Relaxed structures from a DFT study of a Si vacancy near the interface of Si3N4 on Si(001)

They can include metastable forms and reference structures, such as a clean host or a free molecule. Learned potentials proposed many of the starting structures, and made any amorphous part.

A periodic cell (H18N72Si162, charge +1, net moment 1 μB), relaxed in r2SCAN:
252
Lattice="11.5491 0 0 0 11.5491 0 0.5542 0.4135 28.1478" pbc="T T T"
N 6.852 3.528 0.044
N 11.394 5.024 0.109
Si 6.547 8.945 0.052
N 6.534 10.634 0.131
H 0.092 5.991 0.281
N 4.027 3.93 0.474
N 4.14 0.217 0.582
Si 9.7 0.447 0.819
Si 9.912 4.552 0.991
Si 9.705 8.464 0.981
Si 2.469 3.453 1.158
Si 5.629 3.792 1.228
Si 2.533 11.512 1.25
Si 2.804 7.71 1.355
Si 5.626 11.404 1.426
Si 5.202 7.822 1.564
Si 9.955 2.358 2.239
Si 2.117 5.649 2.375
Si 9.761 6.379 2.4
Si 5.872 5.796 2.537
Si 9.625 10.184 2.517
Si 5.978 1.906 2.595
Si 2.153 9.624 2.602
Si 2.256 1.796 2.722
Si 5.7 9.663 2.953
Si 8.023 2.14 3.747
Si 0.175 6.034 3.736
Si 0.19 2.126 3.813
Si 7.865 6.029 3.799
Si 0.093 9.851 3.81
Si 3.955 5.751 3.924
Si 7.812 9.821 3.981
Si 4.132 1.909 4.079
Si 3.825 9.705 4.256
Si 0.173 4.082 5.144
Si 7.92 4.053 5.145
Si 0.157 0.201 5.227
Si 0.167 7.89 5.203
Si 7.884 0.246 5.251
Si 4.037 3.901 5.336
Si 7.842 7.858 5.28
Si 3.933 7.669 5.374
Si 3.993 0.099 5.523
Si 9.818 4.026 6.549
Si 9.799 0.151 6.63
Si 2.054 3.999 6.604
Si 6.013 3.998 6.593
Si 5.923 7.799 6.648
Si 9.798 7.821 6.602
Si 2.004 0.175 6.729
Si 6.003 0.157 6.713
Si 2.015 7.795 6.705
Si 2.031 2.126 8.033
Si 5.975 2.114 8.014
Si 9.801 2.119 7.952
Si 5.964 5.883 8.01
Si 9.801 5.901 7.986
Si 5.966 9.728 8.007
Si 9.796 9.741 7.986
Si 2.059 9.752 8.036
Si 2.048 5.854 8.061
Si 4.011 2.123 9.337
Si 7.904 2.11 9.358
Si 11.672 2.122 9.393
Si 4.032 5.874 9.376
Si 7.882 5.886 9.371
Si 11.672 5.857 9.427
Si 4.027 9.747 9.356
Si 7.877 9.702 9.374
Si 11.694 9.72 9.404
Si 4.023 0.173 10.645
Si 7.892 11.695 10.64
Si 11.7 0.165 10.679
Si 4.004 7.806 10.726
Si 4.045 3.973 10.801
Si 7.879 3.999 10.791
Si 7.865 7.775 10.764
Si 11.713 7.782 10.78
Si 11.654 3.97 10.862
Si 2.102 0.179 11.988
Si 5.973 0.186 11.984
Si 9.777 11.639 12.034
Si 2.104 4.053 12.14
Si 9.785 7.726 12.132
Si 2.109 7.804 12.146
Si 5.908 7.756 12.108
Si 5.997 3.933 12.226
Si 9.708 3.922 12.276
Si 5.963 9.801 13.255
Si 2.141 2.079 13.364
Si 9.784 9.71 13.36
Si 2.055 9.831 13.353
Si 9.646 1.881 13.543
Si 6.027 1.942 13.586
Si 2.135 5.92 13.629
Si 5.88 5.872 13.592
Si 9.789 5.88 13.629
Si 11.726 2 14.636
Si 7.839 9.903 14.642
Si 4.047 9.999 14.56
Si 11.689 9.774 14.733
Si 4.02 2.199 14.837
Si 7.803 5.893 14.932
Si 11.759 5.926 15.007
Si 4.022 5.927 15.137
Si 7.839 0.721 15.333
Si 7.864 3.768 16.031
Si 4.105 8.228 15.997
Si 3.987 0.27 16.092
Si 11.738 3.799 16.103
Si 7.769 7.969 16.105
Si 11.614 11.721 16.052
Si 11.829 7.985 16.264
Si 3.996 3.838 16.591
H 9.604 9.82 17.11
Si 9.57 0.78 17.158
Si 9.79 3.221 17.249
Si 6.066 0.283 17.274
Si 9.724 8.331 17.294
Si 5.929 8.602 17.422
Si 2.341 8.703 17.415
Si 1.994 11.795 17.428
Si 6.183 3.285 17.615
Si 1.828 3.333 17.74
N 6.27 10.264 17.969
N 2.103 10.267 18.288
N 6.309 1.603 18.396
N 1.669 1.663 18.476
N 2.756 7.464 18.564
H 6.963 10.231 18.729
N 9.809 4.04 18.849
N 5.632 7.57 18.794
N 6.659 4.378 18.924
N 1.35 4.541 18.947
H 11.565 7.181 18.899
H 6.462 7.117 19.167
Si 9.858 11.162 19.3
N 4.034 5.161 19.423
Si 4.18 6.901 19.422
N 11.089 9.921 19.385
Si 1.332 7.348 19.547
Si 9.793 8.725 19.599
Si 8.23 4.103 19.65
Si 11.335 4.271 19.756
Si 1.194 10.169 19.8
N 10.636 0.939 19.979
Si 0.771 1.39 20.009
N 8.714 10.094 20.092
Si 6.424 1.713 20.189
H 10.023 1.724 20.167
Si 5.379 4.344 20.169
Si 2.488 4.931 20.257
N 7.835 2.64 20.575
N 0.483 2.928 20.642
N 1.575 8.751 20.561
N 5.111 2.734 20.66
N 1.737 6.353 20.822
N 1.519 11.557 20.821
H 3.982 10.291 20.854
N 9.28 7.78 20.975
H 6.117 8.732 20.993
N 8.394 5.063 21.077
N 4.143 7.208 21.195
N 10.948 5.074 21.269
N 5.984 0.585 21.473
Si 2.557 7.752 21.534
H 6.538 5.798 21.633
Si 8.334 9.241 21.594
N 5.777 5.132 21.657
Si 9.594 6.166 21.684
N 6.607 9.248 21.722
N 3.099 4.394 21.8
N 3.968 10.428 21.866
Si 11.238 3.482 22.035
Si 8.308 3.591 21.973
Si 4.88 1.822 22.128
Si 4.283 5.73 22.217
Si 2.63 11.5 22.228
N 3.162 1.6 22.328
Si 5.685 10.6 22.281
N 9.778 2.755 22.36
H 11.583 8.774 22.496
Si 2.499 3.128 22.822
H 11.027 11.53 22.813
N 11.292 7.974 23.047
N 2.393 8.098 23.118
N 0.816 3.051 23.207
N 8.954 9.552 23.222
N 9.273 6.428 23.414
N 7.995 3.816 23.684
N 5.427 2.042 23.799
Si 9.804 8.094 23.832
N 2.085 10.858 23.804
N 10.88 11.52 23.82
N 8.21 0.95 23.857
Si 9.099 2.416 23.891
N 4.209 5.957 23.921
Si 1.091 7.44 23.938
N 6.036 10.836 23.993
N 1.349 5.798 24.094
H 4.421 7.931 24.238
Si 9.213 11.087 24.184
Si 2.656 9.264 24.32
Si 6.575 0.893 24.442
N 3.071 3.536 24.366
H 0.586 5.284 24.526
Si 8.379 5.33 24.474
N 4.29 8.834 24.686
Si 11.982 2.755 24.836
Si 2.815 5.209 24.751
Si 0.786 11.549 24.785
N 7.031 6.303 24.887
Si 5.483 5.642 25.025
N 10.273 2.521 25.056
Si 4.452 2.798 25.063
N 1.392 8.447 25.329
Si 5.546 9.779 25.282
N 1.282 1.495 25.538
N 10.083 8.405 25.555
N 5.228 4.137 25.79
N 11.936 4.09 25.907
N 8.793 10.839 25.859
N 9.097 4.882 26.009
N 6.564 1.012 26.19
Si 10.293 3.724 26.245
N 11.877 10.722 26.158
N 3.913 1.735 26.315
N 6.971 8.84 26.288
Si 11.65 9.043 26.268
Si 6.759 7.075 26.449
Si 8.806 9.227 26.363
N 2.804 5.333 26.492
N 4.735 10.585 26.518
N 5.183 6.516 26.577
Si 2.295 1.718 26.948
Si 5.023 0.637 27.005
H 4.03 10.037 26.994
Si 7.986 11.937 27.04
Si 4.433 5.056 27.077
Si 1.406 4.574 27.168
H 10.234 3.245 27.624
Si 8.573 5.08 27.684
N 7.781 6.581 27.695
Si 11.986 11.075 27.839
N 9.023 1.314 27.921
N 2.045 3.18 27.95
N 11.59 9.246 28.037
N 2.025 11.883 28.006
H 7.747 2.973 28.139
H 8.376 7.308 28.081
H 2.969 8.3 28.073
N 8.832 9.003 28.074

A periodic cell (H18N72Si162, charge +2), relaxed in r2SCAN:
252
Lattice="11.5491 0 0 0 11.5491 0 0.5542 0.4135 28.1478" pbc="T T T"
Si 6.553 8.948 0.045
N 6.856 3.531 0.052
N 11.405 5.025 0.107
N 6.547 10.637 0.137
H 0.084 6.001 0.255
N 4.028 3.936 0.472
N 4.145 0.218 0.58
Si 9.705 0.455 0.804
Si 9.918 4.554 0.98
Si 9.709 8.47 0.972
Si 2.471 3.457 1.15
Si 5.626 3.797 1.227
Si 2.537 11.517 1.244
Si 2.799 7.72 1.343
Si 5.629 11.407 1.423
Si 5.196 7.831 1.554
Si 9.952 2.366 2.225
Si 2.111 5.662 2.365
Si 9.755 6.388 2.384
Si 5.862 5.808 2.532
Si 9.614 10.199 2.498
Si 5.971 1.911 2.593
Si 2.145 9.631 2.592
Si 2.251 1.803 2.715
Si 5.688 9.666 2.952
Si 8.02 2.154 3.734
Si 0.164 6.049 3.717
Si 0.183 2.142 3.798
Si 7.859 6.042 3.783
Si 0.077 9.874 3.785
Si 3.943 5.769 3.922
Si 7.804 9.835 3.967
Si 4.123 1.92 4.075
Si 3.808 9.717 4.254
Si 0.158 4.101 5.124
Si 7.909 4.07 5.128
Si 0.14 0.218 5.206
Si 7.871 0.261 5.235
Si 0.14 7.919 5.167
Si 4.021 3.917 5.326
Si 7.833 7.874 5.264
Si 3.915 7.687 5.383
Si 3.974 0.11 5.52
Si 9.805 4.047 6.53
Si 9.784 0.172 6.613
Si 2.03 4.02 6.584
Si 6.002 4.019 6.573
Si 5.925 7.816 6.641
Si 9.786 7.837 6.585
Si 1.974 0.197 6.714
Si 5.992 0.177 6.699
Si 1.955 7.823 6.681
Si 9.781 2.141 7.931
Si 2.004 2.149 8.01
Si 5.949 2.138 7.993
Si 1.986 5.886 8.025
Si 5.949 5.899 7.995
Si 9.787 5.922 7.973
Si 2.035 9.774 8.016
Si 5.956 9.754 7.999
Si 9.783 9.766 7.969
Si 3.978 2.153 9.303
Si 7.883 2.154 9.329
Si 3.973 5.951 9.292
Si 4.002 9.765 9.321
Si 11.642 2.143 9.376
Si 11.628 5.831 9.444
Si 7.878 5.906 9.359
Si 7.881 9.711 9.368
Si 11.662 9.708 9.399
Si 4.012 0.182 10.591
Si 7.855 0.204 10.622
Si 11.718 0.198 10.671
Si 3.935 4.072 10.675
Si 3.999 7.836 10.705
Si 7.842 4.022 10.793
Si 7.85 7.793 10.762
Si 11.707 7.771 10.778
Si 11.569 3.93 10.92
Si 5.925 0.225 11.943
Si 9.772 11.468 11.903
Si 2.122 0.175 11.97
Si 5.839 4.1 12.042
Si 2.065 4.085 12.112
Si 9.777 7.691 12.109
Si 2.112 7.814 12.13
Si 5.896 7.821 12.11
Si 9.606 3.821 12.396
Si 2.244 2.1 13.312
Si 5.954 2.154 13.3
Si 2.088 9.836 13.339
Si 5.982 9.865 13.27
Si 9.792 9.679 13.392
Si 2.136 5.931 13.619
Si 5.864 5.917 13.572
Si 9.763 5.855 13.648
Si 8.121 2.217 14.235
Si 4.063 10.016 14.572
Si 0.42 2.037 14.71
Si 7.856 9.776 14.682
Si 11.728 9.76 14.714
Si 4.101 2.213 14.819
Si 7.786 5.88 14.949
Si 11.758 5.953 14.988
Si 4.022 5.941 15.129
Si 7.954 0.332 15.736
Si 7.91 3.745 16.011
Si 4.131 8.23 15.989
Si 11.612 11.722 16
Si 4.054 0.284 16.104
Si 11.721 3.836 16.09
Si 7.775 7.901 16.154
Si 11.837 7.987 16.267
Si 4.026 3.838 16.574
H 9.616 9.811 17.118
Si 9.684 0.705 17.269
Si 9.814 3.171 17.276
Si 9.74 8.325 17.317
Si 6.109 11.778 17.297
Si 2.048 0.262 17.402
Si 2.361 8.691 17.393
Si 5.934 8.577 17.455
Si 6.213 3.233 17.616
Si 1.852 3.312 17.744
N 6.228 10.212 18.051
N 2.09 10.271 18.237
N 6.332 1.578 18.409
N 1.649 1.649 18.461
N 2.78 7.45 18.538
N 5.651 7.497 18.781
H 6.939 10.179 18.794
N 9.827 4.013 18.852
N 6.681 4.349 18.905
N 1.355 4.53 18.923
H 11.597 7.191 18.887
H 6.475 7.007 19.116
N 4.039 5.127 19.409
Si 4.192 6.866 19.414
N 11.131 9.901 19.429
Si 9.924 11.16 19.397
Si 1.364 7.345 19.535
Si 9.821 8.723 19.623
Si 8.245 4.083 19.657
Si 11.348 4.26 19.755
Si 1.24 10.163 19.795
Si 0.791 1.377 20.05
N 8.748 10.09 20.117
N 10.674 0.896 20.173
Si 6.437 1.696 20.196
Si 5.393 4.318 20.155
Si 2.496 4.909 20.254
H 10.053 1.673 20.379
N 1.647 8.746 20.537
N 7.845 2.63 20.588
N 0.522 2.935 20.646
N 5.12 2.715 20.658
N 1.756 6.341 20.805
N 1.595 11.548 20.8
H 4.011 10.273 20.866
N 9.294 7.769 20.98
H 6.131 8.701 21.015
N 8.41 5.057 21.072
N 4.164 7.18 21.186
N 10.965 5.074 21.261
N 6.004 0.574 21.482
Si 2.587 7.735 21.532
N 5.796 5.11 21.638
H 6.548 5.786 21.608
Si 8.35 9.228 21.608
Si 9.609 6.159 21.684
N 6.627 9.233 21.729
N 3.111 4.38 21.795
N 3.997 10.41 21.878
Si 11.26 3.49 22.04
Si 8.315 3.593 21.981
Si 4.899 1.811 22.134
Si 4.304 5.706 22.21
Si 2.665 11.486 22.235
N 3.182 1.589 22.338
Si 5.709 10.587 22.289
N 9.795 2.772 22.364
H 11.596 8.794 22.524
Si 2.516 3.116 22.826
H 11.03 11.557 22.807
N 11.307 7.972 23.043
N 2.41 8.089 23.113
N 0.832 3.043 23.208
N 8.969 9.543 23.232
N 9.294 6.418 23.415
N 8.003 3.812 23.69
N 5.445 2.038 23.802
Si 9.82 8.085 23.836
N 2.102 10.849 23.804
N 10.895 11.521 23.816
N 8.226 0.947 23.855
Si 9.113 2.414 23.893
N 4.229 5.945 23.911
Si 1.106 7.433 23.932
N 6.056 10.83 23.998
N 1.364 5.79 24.081
H 4.442 7.929 24.232
Si 9.23 11.085 24.186
Si 2.671 9.254 24.319
Si 6.591 0.888 24.443
N 3.088 3.532 24.366
H 0.603 5.278 24.521
Si 8.392 5.326 24.477
Si 2.83 5.205 24.743
N 4.305 8.827 24.687
Si 11.992 2.752 24.836
Si 0.802 11.545 24.779
N 7.046 6.303 24.886
Si 5.499 5.639 25.022
N 10.284 2.518 25.061
Si 4.469 2.796 25.064
N 1.405 8.439 25.324
Si 5.559 9.775 25.284
N 1.295 1.492 25.534
N 10.097 8.399 25.558
N 5.242 4.136 25.792
N 11.946 4.093 25.899
N 8.808 10.84 25.862
N 9.104 4.878 26.014
N 6.574 1.007 26.19
Si 10.306 3.723 26.247
N 11.892 10.717 26.151
N 3.924 1.734 26.314
N 6.981 8.841 26.289
Si 11.664 9.039 26.265
Si 6.769 7.075 26.447
Si 8.819 9.226 26.36
N 2.814 5.335 26.484
N 4.747 10.58 26.521
N 5.193 6.516 26.572
Si 2.305 1.719 26.942
Si 5.032 0.634 27.001
H 4.033 10.036 26.988
Si 7.995 11.938 27.038
Si 4.441 5.059 27.072
Si 1.415 4.578 27.16
H 10.262 3.253 27.63
Si 8.575 5.08 27.684
N 7.784 6.582 27.699
Si 11.994 11.076 27.83
N 9.026 1.328 27.912
N 2.052 3.183 27.944
N 11.598 9.249 28.034
N 2.03 11.887 28.003
H 7.747 2.975 28.141
H 8.385 7.309 28.077
H 2.963 8.312 28.062
N 8.837 9.002 28.071

A periodic cell (H18N72Si162, charge +2), relaxed in r2SCAN:
252
Lattice="11.5491 0 0 0 11.5491 0 0.5542 0.4135 28.1478" pbc="T T T"
N 6.848 3.528 0.041
Si 6.561 8.944 0.05
N 11.395 5.019 0.085
N 6.548 10.634 0.127
H 0.086 5.99 0.25
N 4.027 3.933 0.466
N 4.151 0.211 0.573
Si 9.703 0.441 0.811
Si 9.921 4.544 0.982
Si 9.709 8.452 0.981
Si 2.469 3.461 1.148
Si 5.625 3.796 1.226
Si 2.546 11.516 1.247
Si 2.805 7.724 1.336
Si 5.635 11.406 1.421
Si 5.202 7.829 1.555
Si 9.956 2.359 2.222
Si 2.113 5.667 2.357
Si 9.754 6.377 2.386
Si 5.866 5.806 2.533
Si 9.612 10.188 2.499
Si 5.976 1.911 2.588
Si 2.151 9.632 2.591
Si 2.255 1.804 2.706
Si 5.695 9.667 2.951
Si 8.024 2.156 3.729
Si 0.171 6.053 3.714
Si 0.19 2.143 3.79
Si 7.86 6.043 3.79
Si 0.084 9.877 3.782
Si 3.943 5.773 3.916
Si 7.807 9.834 3.976
Si 4.125 1.924 4.064
Si 3.815 9.719 4.251
Si 0.171 4.102 5.114
Si 7.915 4.069 5.127
Si 0.15 0.224 5.198
Si 7.876 0.267 5.233
Si 0.151 7.922 5.164
Si 4.022 3.918 5.315
Si 7.836 7.873 5.278
Si 3.914 7.69 5.379
Si 3.975 0.118 5.509
Si 9.821 4.048 6.518
Si 9.797 0.186 6.603
Si 2.038 4.021 6.581
Si 5.999 4.02 6.56
Si 5.915 7.82 6.647
Si 9.803 7.843 6.586
Si 1.982 0.207 6.708
Si 5.991 0.194 6.686
Si 1.965 7.827 6.686
Si 9.801 2.15 7.927
Si 5.947 2.148 7.989
Si 2.013 2.154 8.014
Si 1.995 5.883 8.027
Si 5.939 5.89 7.987
Si 9.813 5.917 7.961
Si 2.044 9.787 8.013
Si 5.944 9.778 7.984
Si 9.807 9.784 7.957
Si 3.982 2.163 9.315
Si 7.892 2.175 9.305
Si 3.973 5.931 9.311
Si 7.886 5.899 9.309
Si 7.885 9.736 9.317
Si 4.003 9.801 9.331
Si 11.658 2.153 9.386
Si 11.681 9.738 9.402
Si 11.646 5.819 9.452
Si 3.997 0.215 10.633
Si 7.855 0.219 10.581
Si 11.744 0.224 10.702
Si 3.915 4.054 10.723
Si 4.02 7.849 10.675
Si 7.855 7.804 10.665
Si 11.724 7.782 10.748
Si 7.855 4.043 10.768
Si 11.59 3.922 10.955
Si 5.952 0.251 11.931
Si 9.762 11.469 11.856
Si 5.863 4.106 12.024
Si 9.753 7.703 12.012
Si 5.946 7.835 12.045
Si 2.125 0.249 12.065
Si 2.136 7.826 12.089
Si 2.062 4.031 12.213
Si 9.602 3.832 12.37
Si 6.052 9.862 13.214
Si 6.08 2.173 13.292
Si 9.772 9.658 13.309
Si 2.124 9.834 13.307
Si 2.313 2.106 13.544
Si 5.912 5.954 13.513
Si 9.75 5.907 13.56
Si 2.17 5.967 13.591
Si 8.245 2.242 14.176
Si 4.138 10.001 14.49
Si 11.708 9.716 14.591
Si 7.896 9.802 14.672
Si 4.28 2.235 14.814
Si 7.814 5.891 14.915
Si 11.737 6.075 14.864
Si 4.092 6.015 15.064
Si 0.955 2.025 15.491
Si 8.036 0.371 15.739
Si 7.959 3.743 15.979
Si 4.177 8.279 15.976
Si 11.59 11.541 15.97
Si 4.17 11.778 16.01
Si 11.701 4.096 16.063
Si 7.803 7.908 16.127
Si 0.322 8.04 16.224
Si 4.147 3.98 16.487
Si 2.083 11.716 17.126
N 1.698 1.904 17.228
Si 9.878 3.217 17.242
H 9.609 9.815 17.179
Si 9.777 0.739 17.294
Si 9.775 8.319 17.277
Si 6.164 11.78 17.273
Si 5.978 8.598 17.445
Si 2.413 8.753 17.404
Si 1.938 3.633 17.483
Si 6.255 3.267 17.591
N 6.288 10.224 18.044
N 2.157 10.353 18.298
N 6.343 1.596 18.394
N 2.816 7.471 18.523
H 11.639 7.18 18.839
N 5.686 7.52 18.782
H 7.005 10.17 18.783
N 9.836 4.001 18.852
N 6.72 4.35 18.917
N 1.413 4.398 19.005
H 6.506 7.012 19.098
N 4.075 5.152 19.416
Si 4.227 6.89 19.41
Si 9.798 11.105 19.418
Si 1.394 7.354 19.507
N 11.089 9.933 19.461
Si 9.819 8.663 19.585
Si 8.273 4.068 19.668
Si 11.357 4.17 19.73
Si 1.209 10.18 19.772
N 8.652 9.95 20.02
Si 5.422 4.33 20.149
Si 6.433 1.7 20.175
Si 2.539 4.917 20.25
N 1.641 8.76 20.513
N 10.224 0.678 20.629
N 7.854 2.617 20.613
N 11.92 2.776 20.639
H 9.574 1.466 20.749
N 5.13 2.727 20.66
Si 11.806 1.152 20.78
N 1.782 6.353 20.781
H 3.989 10.321 20.842
N 9.318 7.73 20.972
H 6.117 8.715 20.982
N 1.425 11.504 20.962
N 8.434 5.046 21.083
N 11.008 5.05 21.226
N 4.18 7.195 21.188
N 5.997 0.564 21.46
Si 2.595 7.753 21.514
N 5.815 5.117 21.643
H 6.549 5.813 21.609
Si 8.332 9.174 21.577
Si 9.639 6.139 21.683
N 6.608 9.208 21.729
N 3.116 4.378 21.797
N 3.98 10.414 21.86
Si 8.281 3.608 22.009
Si 4.908 1.807 22.124
Si 11.239 3.535 22.059
Si 4.316 5.716 22.207
N 3.186 1.577 22.332
Si 5.708 10.578 22.277
Si 2.678 11.474 22.308
N 9.782 2.833 22.416
H 11.596 8.723 22.444
Si 2.532 3.112 22.821
H 11.102 11.148 22.876
N 11.308 7.946 23.027
N 2.405 8.093 23.101
N 0.834 3.002 23.178
N 8.976 9.529 23.194
N 9.31 6.392 23.415
N 7.962 3.804 23.72
N 8.228 0.941 23.845
N 5.444 2.027 23.794
Si 9.825 8.073 23.824
N 2.12 10.835 23.85
N 10.911 11.463 23.821
Si 9.091 2.421 23.922
N 4.236 5.94 23.908
Si 1.109 7.418 23.918
N 6.054 10.819 23.986
N 1.369 5.773 24.065
H 4.456 7.915 24.221
Si 9.222 11.068 24.172
Si 2.677 9.224 24.339
Si 6.59 0.877 24.437
N 3.085 3.521 24.363
H 0.616 5.276 24.541
Si 8.393 5.318 24.489
Si 2.837 5.199 24.737
N 4.314 8.809 24.682
Si 11.995 2.737 24.827
Si 0.808 11.525 24.815
N 7.053 6.303 24.886
Si 5.507 5.633 25.021
N 10.288 2.488 25.067
Si 4.471 2.786 25.063
N 1.4 8.414 25.321
Si 5.566 9.762 25.281
N 1.294 1.481 25.533
N 10.099 8.395 25.545
N 5.24 4.13 25.785
N 8.799 10.828 25.845
N 11.951 4.084 25.877
N 9.112 4.858 26.017
N 6.575 1 26.18
N 11.908 10.695 26.18
N 3.924 1.724 26.308
Si 10.315 3.704 26.252
N 6.983 8.835 26.282
Si 11.667 9.018 26.277
Si 6.772 7.072 26.449
Si 8.819 9.218 26.354
N 2.814 5.332 26.474
N 4.744 10.573 26.506
N 5.197 6.508 26.568
Si 2.307 1.712 26.948
Si 5.034 0.624 26.998
H 4.055 10.02 26.999
Si 7.998 11.93 27.032
Si 1.415 4.572 27.149
Si 4.441 5.054 27.069
H 10.297 3.238 27.635
Si 8.579 5.07 27.688
N 7.796 6.575 27.691
N 9.042 1.314 27.894
N 2.052 3.18 27.933
Si 12.003 11.056 27.857
N 11.604 9.22 28.046
N 2.036 11.881 28.006
H 7.736 2.972 28.134
H 8.39 7.302 28.079
H 2.977 8.321 28.053
N 8.843 8.998 28.064
